Relaxed structures from a DFT study of Br on P's site in InAl3P4 (P-43m)

They can include metastable forms and reference structures, such as a clean host or a free molecule. Learned potentials proposed many of the starting structures, and made any amorphous part.

A periodic cell (Al18BrIn6P23, charge +1, net moment 1 μB), relaxed in DD-RSH-CAM:
48
Lattice="-5.5794 -5.5794 5.5794 -5.5794 5.5794 5.5794 -5.5794 0 -11.1589" pbc="T T T"
P -7.072 -1.481 -9.662
P -7.068 1.434 -7.01
Al -8.151 -2.555 -5.819
In -5.572 -0.003 -5.571
Al -8.375 2.793 -5.566
Br -9.712 -4.122 -4.136
P -7.032 -1.452 -4.097
P -9.708 1.455 -4.136
Al -8.376 0.026 -2.804
Al -2.797 0.008 -2.808
Al -11.14 2.792 -2.803
Al -5.57 2.772 -2.783
Al -11.395 -2.557 -2.579
P -7.042 -4.112 -1.469
P -15.237 -1.48 -1.493
P -9.67 -1.455 -1.464
P -4.121 -1.45 -1.474
P -12.582 1.436 -1.491
P -7.04 1.456 -1.462
P -9.711 4.103 -1.435
Al -8.372 -2.804 0.013
In -11.134 0 -0.001
In -5.58 0 -0.019
Al -8.354 2.773 0.012
P -12.585 -1.471 1.436
P -7.049 -1.442 1.437
P -4.137 1.46 1.44
P -7.037 4.133 1.449
P -9.706 -4.123 1.451
P -9.694 1.451 1.456
Al -5.596 -2.786 2.742
Al -8.365 0.007 2.791
Al -2.817 0.015 2.774
Al -11.134 2.774 2.78
Al -5.589 2.786 2.767
Al -13.808 -0.16 2.923
P -7.055 -4.082 4.103
P -9.71 -1.446 4.106
P -4.168 -1.433 4.08
P -7.04 1.471 4.115
In -5.807 5.335 5.349
Al -8.412 -2.789 5.566
In -11.155 0.002 5.577
In -5.588 0.018 5.565
Al -8.388 2.786 5.562
P -7.075 -1.431 6.989
P -9.712 1.466 7.025
Al -8.379 0.016 8.342

A periodic cell (Al18BrIn6P23), relaxed in DD-RSH-CAM:
48
Lattice="-5.5794 -5.5794 5.5794 -5.5794 5.5794 5.5794 -5.5794 0 -11.1589" pbc="T T T"
P -6.961 1.411 -7.089
Al -8.176 -2.394 -5.853
In -5.426 0.05 -5.573
Al -8.332 2.727 -5.647
In -10.675 5.252 -5.096
Br -9.844 -3.222 -4.275
P -6.976 -1.334 -4.144
P -9.722 1.482 -4.141
Al -5.654 -2.815 -2.797
Al -8.385 0.054 -2.795
Al -11.244 2.729 -2.767
Al -5.52 2.721 -2.772
Al -2.666 -0.002 -2.67
Al -11.422 -2.405 -2.588
P -7.247 -4.229 -1.667
P -4.154 -1.479 -1.488
P -9.715 -1.353 -1.383
P -12.718 1.42 -1.425
P -7.023 1.437 -1.429
P -9.749 3.975 -1.402
Al -8.368 -2.833 -0.05
In -5.57 -0.046 0.014
Al -8.368 2.738 0.049
In -11.213 0.046 0.092
P -12.551 -1.607 1.427
P -7.056 -1.504 1.444
P -4.13 1.496 1.391
P -7.046 4.125 1.448
P -9.573 -4.144 1.518
P -9.724 1.453 1.512
Al -14.201 -0.335 2.537
Al -2.778 0.059 2.658
Al -5.647 -2.853 2.83
Al -8.389 -0.045 2.778
Al -5.603 2.777 2.754
P -4.163 -1.322 3.966
P -9.69 -1.486 4.127
P -7.069 1.447 4.083
P -4.109 4.047 4.067
P -6.812 -4.28 4.355
Al -8.306 -2.833 5.535
In -11.278 -0.009 5.452
Al -8.426 2.759 5.539
In -5.591 0.034 5.553
P -7.167 -1.308 7.005
P -9.844 1.462 6.958
P -7.102 4.044 7.029
Al -8.543 0.061 8.333
